Relaxed structures from a DFT study of these cases:
- a 2-atom Pd cluster on bare β-Si3N4(0001)
- a single Pd adatom on bare β-Si3N4(0001)
- a 3-atom Pd cluster on bare β-Si3N4(0001)
- a 4-atom Pd cluster on bare β-Si3N4(0001)
- a 5-atom Pd cluster on bare β-Si3N4(0001)
- a 6-atom Pd cluster on bare β-Si3N4(0001)

They can include metastable forms and reference structures, such as a clean host or a free molecule. Learned potentials proposed many of the starting structures, and made any amorphous part.

A slab (H18N60Pd2Si45), relaxed in rev-vdW-DF2 with the first 60 atoms held:
125
Lattice="13.1581 0 0 -6.5791 11.3953 0 0 0 25.8" pbc="T T F"
H 10.907 0.976 2
H 6.859 1.36 2
H 1.971 1.461 2
H 4.328 4.775 2
H 0.28 5.159 2
H 8.55 5.26 2
H -2.251 8.573 2
H 6.859 8.957 2
H 1.971 9.058 2
H 4.547 1.866 2.36
H -0.658 2.726 2.36
H 9.269 3.005 2.36
H -2.032 5.664 2.36
H 5.922 6.525 2.36
H 2.69 6.803 2.36
H 4.547 9.463 2.36
H -0.657 10.323 2.36
H -3.889 10.601 2.36
N 8.772 0 3.197
Si 10.487 0.212 3.197
Si 7.731 1.379 3.197
Si 1.52 2.207 3.197
N -0.204 2.392 3.197
N 4.609 2.426 3.197
N 8.752 2.779 3.197
N 2.193 3.798 3.197
Si 3.908 4.011 3.197
Si 1.152 5.177 3.197
Si 8.099 6.006 3.197
N -1.97 6.225 3.197
N 6.376 6.19 3.197
N 2.173 6.577 3.197
N -4.386 7.597 3.197
Si -2.672 7.809 3.197
Si 7.731 8.975 3.197
Si 1.52 9.804 3.197
N -0.204 9.989 3.197
N 4.609 10.023 3.197
N -4.406 10.375 3.197
N 4.386 0 4.649
N 10.985 1.02 4.649
N 1.97 1.372 4.649
N 6.782 1.406 4.649
Si 5.059 1.591 4.649
Si -1.152 2.42 4.649
Si 9.251 3.586 4.649
N -2.193 3.798 4.649
N 4.406 4.818 4.649
N 0.203 5.205 4.649
N 8.549 5.171 4.649
Si -1.52 5.39 4.649
Si 5.427 6.218 4.649
Si 2.672 7.384 4.649
N 4.386 7.597 4.649
N -2.173 8.617 4.649
N 1.97 8.969 4.649
N 6.782 9.003 4.649
Si 5.059 9.188 4.649
Si -1.152 10.017 4.649
Si -3.908 11.183 4.649
Si 10.502 0.199 6.089
Si 7.75 1.387 6.086
Si 1.502 2.195 6.094
N -0.227 2.341 6.125
N 4.645 2.409 6.129
N 8.755 2.801 6.114
N 2.188 3.794 6.129
Si 3.92 3.982 6.093
Si 1.166 5.202 6.088
Si 8.081 6.014 6.101
N -1.91 6.215 6.134
N 6.355 6.193 6.11
N 2.144 6.633 6.13
N -4.376 7.602 6.133
Si -2.645 7.787 6.095
Si 7.739 8.996 6.089
Si 1.477 9.797 6.091
N -0.251 9.942 6.139
N 4.669 10.034 6.121
N -4.428 10.419 6.126
N 2.199 11.381 6.126
N 6.817 1.29 7.539
N 4.34 4.85 7.519
N 10.882 1.06 7.578
N 2.06 1.43 7.58
Si 5.095 1.584 7.646
Si 9.28 3.62 7.599
N -2.166 3.803 7.595
N 0.269 5.14 7.59
N 8.56 5.209 7.557
Si 5.353 6.255 7.552
N 4.348 7.64 7.573
N -2.271 8.603 7.598
N 6.79 8.878 7.562
N 1.986 9.048 7.591
Si 5.067 9.209 7.649
N 4.378 0.002 7.65
Si -1.143 2.409 7.659
Si -1.47 5.388 7.671
Si 2.641 7.425 7.66
Si -1.187 9.988 7.686
Si -3.919 11.169 7.671
Si 10.407 0.008 8.834
Si 1.397 2.384 8.825
Si 1.431 5.234 8.842
Si -2.764 7.52 8.844
Si 7.937 8.942 8.827
Si 1.311 9.987 8.85
Si 7.801 1.513 8.931
N 8.767 2.856 9.045
Si 4.075 3.987 9.014
Si 7.913 5.829 9.048
N 6.27 6.285 9.028
N -0.199 2.417 9.064
N 4.865 2.512 9.072
N -1.932 6.163 9.096
N 2.245 6.611 9.103
N -0.276 9.991 9.114
N 4.596 10.005 9.069
N -4.395 10.313 9.054
N 8.732 0.052 9.325
N 2.292 3.791 9.303
N 8.714 7.462 9.321
Pd 6.818 3.644 9.673
Pd 5.034 5.506 10.439

A slab (H18N60Pd3Si45), relaxed in r2SCAN+rVV10 with the first 60 atoms held:
126
Lattice="13.1581 0 0 -6.5791 11.3953 0 0 0 25.8" pbc="T T F"
H 10.907 0.976 2
H 6.859 1.36 2
H 1.971 1.461 2
H 4.328 4.775 2
H 0.28 5.159 2
H 8.55 5.26 2
H -2.251 8.573 2
H 6.859 8.957 2
H 1.971 9.058 2
H 4.547 1.866 2.36
H -0.658 2.726 2.36
H 9.269 3.005 2.36
H -2.032 5.664 2.36
H 5.922 6.525 2.36
H 2.69 6.803 2.36
H 4.547 9.463 2.36
H -0.657 10.323 2.36
H -3.889 10.601 2.36
N 8.772 0 3.197
Si 10.487 0.212 3.197
Si 7.731 1.379 3.197
Si 1.52 2.207 3.197
N -0.204 2.392 3.197
N 4.609 2.426 3.197
N 8.752 2.779 3.197
N 2.193 3.798 3.197
Si 3.908 4.011 3.197
Si 1.152 5.177 3.197
Si 8.099 6.006 3.197
N -1.97 6.225 3.197
N 6.376 6.19 3.197
N 2.173 6.577 3.197
N -4.386 7.597 3.197
Si -2.672 7.809 3.197
Si 7.731 8.975 3.197
Si 1.52 9.804 3.197
N -0.204 9.989 3.197
N 4.609 10.023 3.197
N -4.406 10.375 3.197
N 4.386 0 4.649
N 10.985 1.02 4.649
N 1.97 1.372 4.649
N 6.782 1.406 4.649
Si 5.059 1.591 4.649
Si -1.152 2.42 4.649
Si 9.251 3.586 4.649
N -2.193 3.798 4.649
N 4.406 4.818 4.649
N 0.203 5.205 4.649
N 8.549 5.171 4.649
Si -1.52 5.39 4.649
Si 5.427 6.218 4.649
Si 2.672 7.384 4.649
N 4.386 7.597 4.649
N -2.173 8.617 4.649
N 1.97 8.969 4.649
N 6.782 9.003 4.649
Si 5.059 9.188 4.649
Si -1.152 10.017 4.649
Si -3.908 11.183 4.649
Si 10.496 0.194 6.073
Si 7.745 1.389 6.09
Si 1.501 2.204 6.077
N -0.223 2.344 6.108
N 4.629 2.406 6.11
N 8.765 2.791 6.098
N 2.184 3.801 6.12
Si 3.916 3.979 6.08
Si 1.171 5.213 6.076
Si 8.069 6.011 6.086
N -1.916 6.219 6.12
N 6.352 6.194 6.104
N 2.154 6.635 6.124
N -4.382 7.599 6.125
Si -2.654 7.783 6.077
Si 7.739 8.997 6.076
Si 1.48 9.799 6.079
N -0.244 9.944 6.123
N 4.658 10.027 6.109
N -4.429 10.416 6.113
N 2.192 11.383 6.12
N 10.881 1.064 7.542
N 6.815 1.36 7.536
Si 9.309 3.625 7.539
N 4.348 4.834 7.5
N 8.54 5.185 7.519
N 6.791 8.897 7.545
N 2.049 1.436 7.555
Si 5.08 1.569 7.612
Si -1.145 2.404 7.628
N -2.147 3.811 7.552
N 0.265 5.17 7.57
Si -1.47 5.388 7.639
Si 5.374 6.23 7.564
Si 2.659 7.436 7.649
N 4.371 7.625 7.593
N -2.258 8.591 7.572
N 1.993 9.053 7.572
Si 5.065 9.208 7.636
Si -3.915 11.185 7.643
N -2.2 11.383 7.601
Si -1.186 9.985 7.656
Si 10.368 0.02 8.78
Si 1.385 2.399 8.781
Si 1.432 5.254 8.802
Si -2.773 7.527 8.798
Si 7.952 8.977 8.777
Si 1.309 10.02 8.8
Si 7.713 1.565 9.006
N -0.203 2.413 9.021
N 4.696 2.441 9.026
N 8.904 2.788 8.99
Si 4.033 3.971 8.971
Si 7.976 5.855 9.021
N 6.309 6.155 9.013
N 4.581 10.037 9.019
N -4.396 10.34 9.018
N -1.988 6.145 9.06
N 2.236 6.621 9.072
N -0.269 9.976 9.061
N 8.71 0.076 9.275
N 2.257 3.81 9.264
N 8.717 7.504 9.262
Pd 6.465 3.223 9.977
Pd 8.848 4.268 10.395
Pd 4.975 5.491 10.389

A slab (H18N60Pd3Si45), relaxed in r2SCAN+rVV10 with the first 60 atoms held:
126
Lattice="13.1581 0 0 -6.5791 11.3953 0 0 0 25.8" pbc="T T F"
H 10.907 0.976 2
H 6.859 1.36 2
H 1.971 1.461 2
H 4.328 4.775 2
H 0.28 5.159 2
H 8.55 5.26 2
H -2.251 8.573 2
H 6.859 8.957 2
H 1.971 9.058 2
H 4.547 1.866 2.36
H -0.658 2.726 2.36
H 9.269 3.005 2.36
H -2.032 5.664 2.36
H 5.922 6.525 2.36
H 2.69 6.803 2.36
H 4.547 9.463 2.36
H -0.657 10.323 2.36
H -3.889 10.601 2.36
N 8.772 0 3.197
Si 10.487 0.212 3.197
Si 7.731 1.379 3.197
Si 1.52 2.207 3.197
N -0.204 2.392 3.197
N 4.609 2.426 3.197
N 8.752 2.779 3.197
N 2.193 3.798 3.197
Si 3.908 4.011 3.197
Si 1.152 5.177 3.197
Si 8.099 6.006 3.197
N -1.97 6.225 3.197
N 6.376 6.19 3.197
N 2.173 6.577 3.197
N -4.386 7.597 3.197
Si -2.672 7.809 3.197
Si 7.731 8.975 3.197
Si 1.52 9.804 3.197
N -0.204 9.989 3.197
N 4.609 10.023 3.197
N -4.406 10.375 3.197
N 4.386 0 4.649
N 10.985 1.02 4.649
N 1.97 1.372 4.649
N 6.782 1.406 4.649
Si 5.059 1.591 4.649
Si -1.152 2.42 4.649
Si 9.251 3.586 4.649
N -2.193 3.798 4.649
N 4.406 4.818 4.649
N 0.203 5.205 4.649
N 8.549 5.171 4.649
Si -1.52 5.39 4.649
Si 5.427 6.218 4.649
Si 2.672 7.384 4.649
N 4.386 7.597 4.649
N -2.173 8.617 4.649
N 1.97 8.969 4.649
N 6.782 9.003 4.649
Si 5.059 9.188 4.649
Si -1.152 10.017 4.649
Si -3.908 11.183 4.649
N 8.768 0.003 6.127
Si 10.497 0.185 6.086
Si 7.745 1.408 6.077
Si 1.503 2.214 6.091
N -0.221 2.396 6.098
N 4.669 2.414 6.123
N 8.731 2.829 6.119
N 2.202 3.804 6.113
Si 3.931 3.979 6.078
Si 1.162 5.195 6.073
Si 8.058 6.006 6.075
N 6.335 6.144 6.124
N -1.919 6.232 6.108
N 2.146 6.617 6.11
N 8.775 7.588 6.124
Si -2.658 7.795 6.077
Si 7.754 8.998 6.08
Si 1.497 9.801 6.076
N -0.227 9.95 6.113
N 4.618 10.002 6.104
N -4.398 10.402 6.11
N 10.978 1.006 7.521
N 1.991 1.421 7.536
Si -1.216 2.455 7.539
N 0.216 5.093 7.542
N 6.797 8.946 7.502
N 2.06 9.03 7.545
N 4.402 0.001 7.601
N 6.848 1.343 7.571
Si 9.226 3.631 7.638
N 10.93 3.834 7.55
N 4.321 4.796 7.57
N 8.549 5.242 7.569
Si -1.51 5.404 7.628
Si 5.389 6.18 7.649
Si 2.652 7.379 7.636
N 4.37 7.569 7.592
N -2.27 8.655 7.555
Si 5.075 9.134 7.562
Si -1.15 10.009 7.643
Si -3.896 11.211 7.611
Si 5.105 1.578 7.655
Si 8.026 1.433 8.798
Si 3.825 3.721 8.799
Si 1.379 5.171 8.779
Si 7.89 6.207 8.802
Si -2.771 7.598 8.782
Si 1.409 9.995 8.777
Si 10.679 0.182 9.022
Si 1.368 2.097 9.009
N -0.287 2.523 8.99
N -1.99 6.215 9.021
N 2.177 6.545 9.019
Si 7.704 9.105 8.971
N -0.177 10.018 9.018
N 4.669 9.981 9.013
N -4.45 10.436 9.025
N 4.654 2.378 9.06
N 8.828 2.805 9.059
N 6.305 6.217 9.071
N 8.881 0 9.262
N 2.158 3.708 9.275
N 8.728 7.645 9.265
Pd 0.581 0.178 9.996
Pd 11.658 1.709 10.406
Pd 5.911 9.187 10.397

A slab (H18N60Pd3Si45), relaxed in r2SCAN+rVV10 with the first 60 atoms held:
126
Lattice="13.1581 0 0 -6.5791 11.3953 0 0 0 25.8" pbc="T T F"
H 10.907 0.976 2
H 6.859 1.36 2
H 1.971 1.461 2
H 4.328 4.775 2
H 0.28 5.159 2
H 8.55 5.26 2
H -2.251 8.573 2
H 6.859 8.957 2
H 1.971 9.058 2
H 4.547 1.866 2.36
H -0.658 2.726 2.36
H 9.269 3.005 2.36
H -2.032 5.664 2.36
H 5.922 6.525 2.36
H 2.69 6.803 2.36
H 4.547 9.463 2.36
H -0.657 10.323 2.36
H -3.889 10.601 2.36
N 8.772 0 3.197
Si 10.487 0.212 3.197
Si 7.731 1.379 3.197
Si 1.52 2.207 3.197
N -0.204 2.392 3.197
N 4.609 2.426 3.197
N 8.752 2.779 3.197
N 2.193 3.798 3.197
Si 3.908 4.011 3.197
Si 1.152 5.177 3.197
Si 8.099 6.006 3.197
N -1.97 6.225 3.197
N 6.376 6.19 3.197
N 2.173 6.577 3.197
N -4.386 7.597 3.197
Si -2.672 7.809 3.197
Si 7.731 8.975 3.197
Si 1.52 9.804 3.197
N -0.204 9.989 3.197
N 4.609 10.023 3.197
N -4.406 10.375 3.197
N 4.386 0 4.649
N 10.985 1.02 4.649
N 1.97 1.372 4.649
N 6.782 1.406 4.649
Si 5.059 1.591 4.649
Si -1.152 2.42 4.649
Si 9.251 3.586 4.649
N -2.193 3.798 4.649
N 4.406 4.818 4.649
N 0.203 5.205 4.649
N 8.549 5.171 4.649
Si -1.52 5.39 4.649
Si 5.427 6.218 4.649
Si 2.672 7.384 4.649
N 4.386 7.597 4.649
N -2.173 8.617 4.649
N 1.97 8.969 4.649
N 6.782 9.003 4.649
Si 5.059 9.188 4.649
Si -1.152 10.017 4.649
Si -3.908 11.183 4.649
N 8.769 0.004 6.126
Si 10.497 0.184 6.086
Si 7.745 1.407 6.077
Si 1.503 2.214 6.091
N -0.221 2.397 6.098
N 4.668 2.413 6.123
N 8.731 2.829 6.119
N 2.203 3.803 6.12
Si 3.931 3.978 6.078
Si 1.163 5.194 6.073
Si 8.058 6.006 6.075
N 6.335 6.145 6.124
N -1.919 6.232 6.109
N 2.146 6.617 6.11
N 8.774 7.588 6.121
Si -2.659 7.795 6.077
Si 7.754 8.999 6.081
Si 1.497 9.802 6.076
N -0.227 9.949 6.113
N 4.618 10.001 6.105
N -4.398 10.402 6.11
N 10.977 1.007 7.521
N 1.992 1.422 7.536
Si -1.215 2.453 7.54
N 0.217 5.093 7.542
N 6.797 8.945 7.503
N 2.06 9.03 7.545
N 4.402 0.001 7.601
N 6.847 1.345 7.571
Si 9.227 3.631 7.638
N 10.931 3.833 7.552
N 4.319 4.798 7.57
N 8.551 5.242 7.568
Si -1.51 5.404 7.628
Si 5.389 6.18 7.649
Si 2.652 7.38 7.636
N 4.369 7.569 7.593
N -2.268 8.654 7.554
Si 5.075 9.134 7.563
Si -1.15 10.009 7.642
Si -3.895 11.211 7.611
Si 5.105 1.578 7.655
Si 8.025 1.434 8.797
Si 3.826 3.721 8.8
Si 1.379 5.172 8.78
Si 7.89 6.207 8.801
Si -2.772 7.598 8.781
Si 1.409 9.996 8.776
Si 10.678 0.181 9.02
Si 1.369 2.098 9.009
N -0.287 2.521 8.992
N -1.989 6.217 9.021
N 2.174 6.547 9.019
Si 7.705 9.105 8.971
N -0.176 10.014 9.017
N 4.669 9.981 9.015
N -4.45 10.436 9.026
N 4.654 2.377 9.061
N 8.829 2.805 9.059
N 6.305 6.215 9.07
N 8.881 0.001 9.263
N 2.159 3.709 9.274
N 8.727 7.645 9.264
Pd 0.592 0.183 10.002
Pd 11.654 1.708 10.405
Pd 5.916 9.197 10.402

A slab (H18N60Pd3Si45), relaxed in r2SCAN+rVV10 with the first 60 atoms held:
126
Lattice="13.1581 0 0 -6.5791 11.3953 0 0 0 25.8" pbc="T T F"
H 10.907 0.976 2
H 6.859 1.36 2
H 1.971 1.461 2
H 4.328 4.775 2
H 0.28 5.159 2
H 8.55 5.26 2
H -2.251 8.573 2
H 6.859 8.957 2
H 1.971 9.058 2
H 4.547 1.866 2.36
H -0.658 2.726 2.36
H 9.269 3.005 2.36
H -2.032 5.664 2.36
H 5.922 6.525 2.36
H 2.69 6.803 2.36
H 4.547 9.463 2.36
H -0.657 10.323 2.36
H -3.889 10.601 2.36
N 8.772 0 3.197
Si 10.487 0.212 3.197
Si 7.731 1.379 3.197
Si 1.52 2.207 3.197
N -0.204 2.392 3.197
N 4.609 2.426 3.197
N 8.752 2.779 3.197
N 2.193 3.798 3.197
Si 3.908 4.011 3.197
Si 1.152 5.177 3.197
Si 8.099 6.006 3.197
N -1.97 6.225 3.197
N 6.376 6.19 3.197
N 2.173 6.577 3.197
N -4.386 7.597 3.197
Si -2.672 7.809 3.197
Si 7.731 8.975 3.197
Si 1.52 9.804 3.197
N -0.204 9.989 3.197
N 4.609 10.023 3.197
N -4.406 10.375 3.197
N 4.386 0 4.649
N 10.985 1.02 4.649
N 1.97 1.372 4.649
N 6.782 1.406 4.649
Si 5.059 1.591 4.649
Si -1.152 2.42 4.649
Si 9.251 3.586 4.649
N -2.193 3.798 4.649
N 4.406 4.818 4.649
N 0.203 5.205 4.649
N 8.549 5.171 4.649
Si -1.52 5.39 4.649
Si 5.427 6.218 4.649
Si 2.672 7.384 4.649
N 4.386 7.597 4.649
N -2.173 8.617 4.649
N 1.97 8.969 4.649
N 6.782 9.003 4.649
Si 5.059 9.188 4.649
Si -1.152 10.017 4.649
Si -3.908 11.183 4.649
N 8.781 0.003 6.117
Si 10.503 0.192 6.108
Si 7.752 1.398 6.065
Si 1.485 2.203 6.074
N -0.233 2.367 6.119
N 4.641 2.415 6.11
N 8.751 2.818 6.113
N 2.192 3.794 6.125
Si 3.921 3.976 6.069
Si 1.167 5.191 6.072
Si 8.078 6.006 6.07
N 6.351 6.15 6.111
N -1.914 6.212 6.121
N 2.173 6.594 6.1
N -4.381 7.594 6.107
Si -2.647 7.782 6.074
Si 7.764 9.001 6.06
Si 1.473 9.809 6.106
N -0.243 9.973 6.105
N 4.658 10.011 6.111
N -4.425 10.423 6.113
N 6.801 1.345 7.512
N 2.021 1.442 7.547
N 4.333 4.813 7.549
N 8.611 5.244 7.544
N -2.27 8.637 7.534
N 6.835 8.919 7.535
N 1.946 9.003 7.545
N 10.984 0.963 7.602
Si 5.083 1.565 7.624
Si 9.255 3.608 7.637
N -2.18 3.793 7.603
N 0.269 5.17 7.573
Si -1.487 5.377 7.649
Si 5.43 6.168 7.626
Si 2.632 7.44 7.57
N 4.399 7.578 7.59
Si 5.119 9.174 7.576
Si -1.153 10.009 7.646
Si -3.902 11.211 7.635
N -2.199 11.393 7.581
Si -1.167 2.39 7.654
Si 7.948 1.45 8.749
Si 1.35 2.356 8.801
Si 3.898 3.751 8.797
Si 1.406 5.252 8.825
Si 7.933 6.166 8.79
Si -2.675 7.594 8.799
Si -5.185 9.068 8.789
Si 10.523 0.029 8.991
N 4.653 2.368 9.046
N 8.727 2.83 9.026
N -1.929 6.199 9.048
N 6.346 6.187 9.036
N -0.263 9.923 9.031
N 4.659 9.914 9.041
N -4.409 10.441 9.044
N -0.227 2.423 9.056
N 2.252 6.612 9.055
Si 1.366 9.73 9.083
N 2.155 11.379 9.122
N 2.224 3.793 9.276
N -4.368 7.606 9.26
Pd 3.631 8.186 9.72
Pd 9.654 0.316 11.051
Pd 1.893 9.204 11.221

A slab (H18N60Pd3Si45), relaxed in PBEsol with the first 60 atoms held:
126
Lattice="13.1581 0 0 -6.5791 11.3953 0 0 0 25.8" pbc="T T F"
H 10.907 0.976 2
H 6.859 1.36 2
H 1.971 1.461 2
H 4.328 4.775 2
H 0.28 5.159 2
H 8.55 5.26 2
H -2.251 8.573 2
H 6.859 8.957 2
H 1.971 9.058 2
H 4.547 1.866 2.36
H -0.658 2.726 2.36
H 9.269 3.005 2.36
H -2.032 5.664 2.36
H 5.922 6.525 2.36
H 2.69 6.803 2.36
H 4.547 9.463 2.36
H -0.657 10.323 2.36
H -3.889 10.601 2.36
N 8.772 0 3.197
Si 10.487 0.212 3.197
Si 7.731 1.379 3.197
Si 1.52 2.207 3.197
N -0.204 2.392 3.197
N 4.609 2.426 3.197
N 8.752 2.779 3.197
N 2.193 3.798 3.197
Si 3.908 4.011 3.197
Si 1.152 5.177 3.197
Si 8.099 6.006 3.197
N -1.97 6.225 3.197
N 6.376 6.19 3.197
N 2.173 6.577 3.197
N -4.386 7.597 3.197
Si -2.672 7.809 3.197
Si 7.731 8.975 3.197
Si 1.52 9.804 3.197
N -0.204 9.989 3.197
N 4.609 10.023 3.197
N -4.406 10.375 3.197
N 4.386 0 4.649
N 10.985 1.02 4.649
N 1.97 1.372 4.649
N 6.782 1.406 4.649
Si 5.059 1.591 4.649
Si -1.152 2.42 4.649
Si 9.251 3.586 4.649
N -2.193 3.798 4.649
N 4.406 4.818 4.649
N 0.203 5.205 4.649
N 8.549 5.171 4.649
Si -1.52 5.39 4.649
Si 5.427 6.218 4.649
Si 2.672 7.384 4.649
N 4.386 7.597 4.649
N -2.173 8.617 4.649
N 1.97 8.969 4.649
N 6.782 9.003 4.649
Si 5.059 9.188 4.649
Si -1.152 10.017 4.649
Si -3.908 11.183 4.649
N 8.769 0.004 6.14
Si 10.498 0.189 6.095
Si 7.741 1.406 6.085
Si 1.507 2.213 6.098
N -0.218 2.397 6.104
N 4.671 2.414 6.13
N 8.729 2.829 6.125
N 2.204 3.805 6.132
Si 3.933 3.982 6.087
Si 1.158 5.192 6.08
Si 8.061 6.003 6.084
N 6.335 6.142 6.13
N -1.917 6.236 6.114
N 2.142 6.616 6.114
N 8.774 7.588 6.135
Si -2.658 7.801 6.085
Si 7.749 8.997 6.089
Si 1.502 9.799 6.084
N -0.225 9.948 6.118
N 4.616 10.002 6.11
N -4.399 10.402 6.117
N 10.982 1.008 7.534
N 2.003 1.425 7.546
N 6.791 8.94 7.513
N 4.402 0.002 7.612
N 6.844 1.343 7.583
Si -1.208 2.457 7.553
N 10.929 3.835 7.558
N 4.321 4.801 7.582
N 0.208 5.084 7.551
N 8.552 5.24 7.581
Si -1.519 5.41 7.638
Si 2.65 7.366 7.646
N 4.367 7.564 7.598
N -2.27 8.667 7.563
N 2.07 9.024 7.552
Si 5.065 9.133 7.574
Si -3.897 11.206 7.623
Si 5.1 1.584 7.668
Si 9.225 3.622 7.651
Si 5.398 6.182 7.66
Si -1.138 10.016 7.653
Si 8.033 1.425 8.809
Si 3.821 3.718 8.812
Si 1.379 5.159 8.789
Si 7.893 6.219 8.813
Si -2.779 7.604 8.79
Si 1.42 9.999 8.786
Si 10.691 0.19 9.046
Si 1.375 2.087 9.029
N -0.286 2.536 9.018
N -1.998 6.214 9.043
N 2.179 6.539 9.042
Si 7.689 9.11 8.992
N -0.173 10.024 9.041
N 4.655 9.967 9.041
N 4.653 2.37 9.091
N 8.842 2.801 9.087
N 6.301 6.229 9.099
N -4.459 10.451 9.055
N 2.157 3.7 9.309
N 8.724 7.658 9.296
N 2.315 11.393 9.295
Pd 0.564 0.165 9.987
Pd 11.676 1.713 10.414
Pd 5.899 9.214 10.41

A slab (H18N60Pd3Si45), relaxed in rev-vdW-DF2 with the first 60 atoms held:
126
Lattice="13.1581 0 0 -6.5791 11.3953 0 0 0 25.8" pbc="T T F"
H 10.907 0.976 2
H 6.859 1.36 2
H 1.971 1.461 2
H 4.328 4.775 2
H 0.28 5.159 2
H 8.55 5.26 2
H -2.251 8.573 2
H 6.859 8.957 2
H 1.971 9.058 2
H 4.547 1.866 2.36
H -0.658 2.726 2.36
H 9.269 3.005 2.36
H -2.032 5.664 2.36
H 5.922 6.525 2.36
H 2.69 6.803 2.36
H 4.547 9.463 2.36
H -0.657 10.323 2.36
H -3.889 10.601 2.36
N 8.772 0 3.197
Si 10.487 0.212 3.197
Si 7.731 1.379 3.197
Si 1.52 2.207 3.197
N -0.204 2.392 3.197
N 4.609 2.426 3.197
N 8.752 2.779 3.197
N 2.193 3.798 3.197
Si 3.908 4.011 3.197
Si 1.152 5.177 3.197
Si 8.099 6.006 3.197
N -1.97 6.225 3.197
N 6.376 6.19 3.197
N 2.173 6.577 3.197
N -4.386 7.597 3.197
Si -2.672 7.809 3.197
Si 7.731 8.975 3.197
Si 1.52 9.804 3.197
N -0.204 9.989 3.197
N 4.609 10.023 3.197
N -4.406 10.375 3.197
N 4.386 0 4.649
N 10.985 1.02 4.649
N 1.97 1.372 4.649
N 6.782 1.406 4.649
Si 5.059 1.591 4.649
Si -1.152 2.42 4.649
Si 9.251 3.586 4.649
N -2.193 3.798 4.649
N 4.406 4.818 4.649
N 0.203 5.205 4.649
N 8.549 5.171 4.649
Si -1.52 5.39 4.649
Si 5.427 6.218 4.649
Si 2.672 7.384 4.649
N 4.386 7.597 4.649
N -2.173 8.617 4.649
N 1.97 8.969 4.649
N 6.782 9.003 4.649
Si 5.059 9.188 4.649
Si -1.152 10.017 4.649
Si -3.908 11.183 4.649
N 8.77 0.005 6.14
Si 10.501 0.191 6.102
Si 7.741 1.407 6.091
Si 1.506 2.209 6.105
N -0.221 2.395 6.109
N 4.67 2.413 6.135
N 8.731 2.83 6.13
N 2.204 3.802 6.133
Si 3.934 3.982 6.093
Si 1.159 5.192 6.086
Si 8.061 6.003 6.09
N 6.334 6.144 6.135
N -1.917 6.233 6.12
N 2.144 6.617 6.121
N 8.773 7.589 6.136
Si -2.658 7.8 6.091
Si 7.747 8.999 6.096
Si 1.501 9.799 6.09
N -0.227 9.949 6.125
N 4.62 10.002 6.116
N -4.4 10.405 6.123
N 6.796 8.944 7.529
N 4.401 0.002 7.619
N 10.982 1.004 7.551
N 6.845 1.345 7.593
N 1.993 1.423 7.564
Si -1.207 2.453 7.563
N 10.931 3.833 7.567
N 4.321 4.798 7.592
N 0.216 5.09 7.564
N 8.551 5.24 7.59
Si -1.512 5.408 7.649
N 4.369 7.567 7.609
N -2.27 8.657 7.576
N 2.063 9.03 7.566
Si 5.07 9.138 7.586
Si -3.9 11.206 7.634
Si 5.102 1.584 7.677
Si 9.223 3.625 7.659
Si 5.396 6.18 7.669
Si 2.648 7.374 7.657
Si -1.144 10.01 7.664
Si 8.013 1.434 8.843
Si 3.835 3.732 8.846
Si 1.367 5.173 8.825
Si 7.897 6.196 8.848
Si -2.764 7.607 8.825
Si 1.415 9.984 8.821
N -0.284 2.539 9.032
Si 7.693 9.103 9.016
Si 10.684 0.192 9.069
Si 1.377 2.092 9.053
N 4.653 2.368 9.105
N 8.836 2.806 9.1
N -1.99 6.208 9.062
N 6.3 6.221 9.112
N 2.179 6.551 9.061
N -0.182 10.021 9.059
N 4.655 9.971 9.057
N -4.448 10.438 9.069
N 8.881 0 9.311
N 2.162 3.71 9.324
N 8.728 7.646 9.313
Pd 0.595 0.175 10.059
Pd 5.897 9.184 10.45
Pd 11.655 1.729 10.456
